hydroxylated monoclinic ZrO2(-111), with 4.5 bridging OH per nm², ordered monolayer of the silanetriol C4H12O3Si (O-H* + R-Si(OH)3 → O-Si(OH)2R* + H2O, R = butyl), 4.51 molecules per nm², 2 per cell by optB88-vdW on rev-vdW-DF2 geometries (remark: this kind of calculation missed its lab check; such changes were mostly too negative; the silanes aren't cross-linked; includes a rearrangement of the surface) => work function shift ΔΦ on coating (vacuum-level step, excluding band bending) -0.05 eV
clean wz-ZnO(101̄0) surface, ordered monolayer of the amine C6H7N (R-NH2 → RNH2*, R = phenyl), 2.98 molecules per nm², 1 per cell by r2SCAN+rVV10 on rev-vdW-DF2 geometries (remark: this kind of calculation missed its lab check; such changes were mostly too negative) => work function shift ΔΦ on coating (vacuum-level step, excluding band bending) -1.50 eV
bare (101̄0) surface of AlN, ordered monolayer of the phosphonic acid C11H25O4P (R-PO(OH)2 → RPO3H* + H*, R = 11-hydroxyundecyl, H* on a surface anion), 4.32 molecules per nm², 2 per cell by rev-vdW-DF2 (remark: this kind of calculation missed its lab check; such changes were mostly too negative; protons moved, so the layer isn't quite the equation's product; the molecules pull a cation off the surface, and may etch it) => work function shift ΔΦ on coating (vacuum-level step, excluding band bending) -0.04 eV
pristine α-Al₂O₃(0001), ordered monolayer of the thiol C18H38S (R-SH → RS* + H*, R = octadecyl, H* on a surface anion), 5.11 molecules per nm², 1 per cell by BEEF-vdW on rev-vdW-DF2 geometries (remark: this kind of calculation missed its lab check; such changes were mostly too negative) => work function shift ΔΦ on coating (vacuum-level step, excluding band bending) 0.79 eV